formula, space group, case, functional, remark, isotropic ⁷⁵As hyperfine coupling a [MHz], axial ⁷⁵As hyperfine coupling b (A∥ = a + 2b) [MHz]
zinc-blende GaAs, F-43m, "Si on Ga's site next to a vacancy of Ga, charge 0, spin 1, about C1 symmetry, nucleus: As with 3 Ga at 2.44 to 2.46 Å, 3.91 Å from the atom with the most spin", DD-PBE0 on HSE06 geometries, the ground state is unsure; the isotropic part lacks core polarization, 139, 65.5